{"compound": "CH2CH(CH2)O_ads on iridium (100)", "method": "RPBE//rev-vdW-DF2", "remark": "the same calculation in rev-vdW-DF2 missed its lab check", "formation energy E_f with respect to gaseous CH4, H2O and H2 [eV]": 3.46}
{"compound": "cyclo[C(CH)CCHCHCH] adsorbed on Si-terminated PtSi(011) (axes b < a < c) precovered with 15.8 Si per nm²", "system": "simulation cell of 1.58 nm² in the surface plane", "method": "rev-vdW-DF2", "remark": "this method missed its lab check on clean surfaces; the surface itself rearranges; the search may have missed a lower arrangement of the layer", "formation energy relative to CH4(g) and H2(g) [eV]": 6.83, "shift in adsorption energy vs. the clean surface (positive if weaker) [eV]": 0.17}
{"compound": "Ti(CH3NCH2)(N(CH3)2)Cl2 adsorbed on Si-terminated C49-TiSi2(021) (axes a < c < b)", "method": "optB88-vdW//rev-vdW-DF2", "remark": "the same calculation in rev-vdW-DF2 missed its lab check", "energy of formation from Ti(s), CH4(g), NH3(g), HCl(g) and H2(g) [eV]": -1.73}
{"compound": "V_O in a-In-Hf-O (In:Hf = 5:1)", "system": "averaged across sites, E_F at the CBM, relative to half the O2 energy", "method": "r²SCAN", "remark": "a learned potential made the glass; not checked against measurements", "formation energy in charge state +2 [eV]": 2.56}